formula	symmetry	theory	lowest optical phonon at the zone centre (negative if imaginary) [cm⁻¹]
RbNaMgO2	C2/c	SevenNet-l3i5 (machine-learned potential)	56.96